Computed values

Compound	Space group	Method	Cell volume per atom [Å³/atom]
ordered In$_{0.5}$Al$_{0.25}$Ga$_{0.25}$Ag$_{3}$	I4/mmm	TPSS	17
CrRh3	P-6m2	DFT-r2SCAN	13
ordered Hf$_{0.5}$Zr$_{0.5}$PdGe	Cm	DFT-r2SCAN	18
Ir$_{2}$NiV$_{3}$	C2/m	DFT-r2SCAN	13
MoVTaC$_{2}$	R3m	MACE-MPA-0 (machine-learned potential)	12
Al$_{2}$Ru$_{3}$Ir$_{5}$Ta$_{6}$	I4mm	DFT-r2SCAN	15
Pt$_{5}$TiMg$_{4}$	P4/mmm	DFT-PBEsol	15
PtLa$_{2}$Se	P6$_{3}$/mmc	DFT-r2SCAN	29
Mg2NiO4	Cmmm	DFT-r2SCAN	10
Sr2Ca2SO3	Imm2	DFT-r2SCAN	18
BiPtS	P2$_{1}$3	DFT-r2SCAN	21
CdHg2Te3	Cmc21	DFT (LDA)	34
AuNaKAsO$_{4}$	I$\bar{4}$	SevenNet-0 (machine-learned potential)	16
ordered Mo$_{0.5}$W$_{1.5}$CrPdN	Fmmm	DFT-PBEsol	13
TiTa$_{3}$C$_{3}$Si	Cm	PET-OMat-S (machine-learned potential)	13
NbAlO$_{4}$	P2/c	MACE-MPA-0+D3(BJ) (machine-learned potential)	10